[PBEsol] monoclinic HfNbC (Cm, No. 8) (remark: doubtful: the cell and its end members may not have kept one structure): energy of mixing ΔE_mix (reference states: Nb₂C and Hf₂C, both in space group P3̄m1) = 12.22 meV per atom